Calculated properties

When Pt₅Mg₂AsP (P4mm) is calculated with HSE03 (remark: doubtful: it includes the strain energy of another functional's geometry), the mixing enthalpy with respect to P4/mmm Mg₂Pt₅P₂ and P4/mmm Mg₂Pt₅As₂ is 3.14 meV atom⁻¹.